Computed values

Within HSE06, B1 rubidium iodide is found to have a calculated band gap of 4.93 eV. Measurements on RbI (Fm-3m) find a band gap of 6.3 eV (NaCl structure).
lead uranate [#166] was studied in BEEF-vdW, where its volume equals 14.7 Å³ per atom.
MnScB$_{2}$ [#62] was studied in r2SCAN, where its shear modulus equals 140.2 GPa and its Young's modulus equals 321 GPa.
Within RPBE, Zr$_{5}$Sb$_{4}$ [#193] (compare: mixture) is found to have a volume in RPBE of 22.81 Å³ per atom and a formation energy in RPBE of -0.653 eV per atom.
Within a learned potential, Reuss's bound at 300 K, on a structure that the potential relaxed and DFT didn't, SnPdY [#62] is found to have a Reuss bulk modulus at 300 K by a learned potential of 100.6 GPa.
Within HSE06+D3, TlNaSe$_{2}$ [#140] is found to have a net magnetic moment of 0.00 μB per atom.
GaPd$_{2}$Y [#225] was studied in r²SCAN, for the best-conducting or the mean polarisation, where its energy of the lowest plasmon for the best-conducting or the mean polarisation equals 13.31 eV.
Ca3MgNb2O9 [P3c1] was studied in HSE06, where its calculated least direct gap equals 5.08 eV.
In$_{2}$O$_{5}$C [#1] was studied in HSE06, where its calculated band gap equals 3.51 eV.
Zn$_{2}$PtBa [#63] was studied in r2SCAN, where its net magnetic moment equals 0.00 μB per atom.
Within PBEsol, Y3GaAlSi4 [P3m1] is found to have a density of 4.60 g/cm³ and a states at Fermi level of 0.45 per eV per atom.
MoAuKO$_{4}$ [#15] was studied in r²SCAN+rVV10, where its lowest optical vibration at Γ equals 25 cm⁻¹ and its highest vibration at Γ, with the longitudinal shift equals 966 cm⁻¹.
RuRe$_{2}$V$_{2}$Si [#65] was studied in PBEsol, where its calculated band gap equals 0.00 eV.
Within HSE06, GaLiRb$_{2}$F$_{6}$ [#225] is found to have a calculated least direct gap of 8.85 eV.
GaMoIr$_{2}$ [#139] was studied in r2SCAN, where its volume equals 14.6 Å³ per atom.
AgBa$_{2}$LiH$_{6}$ [#123] was studied in HSE06, where its net magnetic moment equals 0.00 μB per atom.
Within r²SCAN+rVV10, ordered ZrI$_{1.5}$Br$_{0.5}$ [#31] is found to have a holes' distance to the next band at their edge of 0.40 eV, an electrons' least distance to the next band, among the states near their edge of 0.00 eV, a holes' least distance to the next band, among the states near their edge of 0.18 eV and a mean mass of the heavier carrier of 1.12 mₑ.
Within strained cells' levels (r²SCAN, without spin-orbit coupling), CoLiS$_{2}$ [#164] (temperature: 300, bands: hse06, carriers: holes, doping: 19) is found to have a holes' deformation potential of 1.1 eV.
Within r2SCAN, K$_{2}$HgS$_{2}$O$_{6}$ [#166] is found to have a net magnetic moment of 0.00 μB per atom.
Within isotropic Eliashberg theory in PBEsol, rock salt titanium nitride is found to have a superconducting temperature by isotropic Eliashberg theory of 8.6 K. When it is measured, the superconducting temperature is 4.86 K.
CsCl-type BiTh was studied in PBEsol, where its volume equals 29.4 Å³ per atom.
LiICl2 [R-3m] was studied in HSE06, where its calculated least direct gap equals 1.78 eV.
Within HSE06, MgSrGe$_{2}$O$_{6}$ [#146] is found to have a calculated band gap of 5.06 eV.
Within r2SCAN, NiLa [#63] is found to have a density of 7.22 g/cm³, an energy above competing phases of -15 meV/atom, a cohesive energy of 4.56 eV/atom and a states at Fermi level of 0.79 per eV per atom.
KAlTiO4 [P63] was studied in GW (G₀W₀@r²SCAN), where its calculated band gap equals 7.20 eV.
Within HSE06, Rb$_{2}$GeS$_{3}$ [#12] is found to have a calculated least direct gap of 3.48 eV.
CsBiSe2 [R-3m] was studied in r²SCAN+rVV10, where its volume equals 33.5 Å³ per atom.
YSbTe [P4/nmm] was studied in r²SCAN, from the optical spectrum, where its plasma energy of the free electrons equals 4.12 eV.
Within HSE06, CuAc$_{2}$RbTeSe$_{3}$ [#9] is found to have a calculated band gap of 2.54 eV.
Pd$_{3}$Ti [#139] was studied in r2SCAN, where its resistivity at 300 K equals 14.3 μΩ cm.
Within r²SCAN+rVV10, ordered Rb$_{0.5}$Na$_{0.5}$Bi [#123] is found to have a width of the clear window above the lowest plasmon of 0.00 eV, a width of the hyperbolic range of photon energy of 2.12 eV, a chroma C* of 1, a lightness L* of 87, a redness a* of 0.00 and a yellowness b* of -1.
PtMgAs [#216] was studied in PBEsol, where its formation energy equals -0.59 eV per atom.